{"formula": "oxygen vacancy with H added, close to the interface between Al2O3 and As-terminated In0.5Ga0.5As(001)", "case": "5.2 Å into the amorphous Al2O3 from interface 1, the upper As-terminated (001) face of In0.5Ga0.5As against Al2O3", "xc": "TASK", "remark": "one site in one model; one charge is only metastable; the passivant doesn't stay bonded at the defect; includes a wider rearrangement of the stack; the same calculation in HSE06 missed its lab check", "defect transition level (+3/+1) above EV of In0.5Ga0.5As [eV]": -0.56}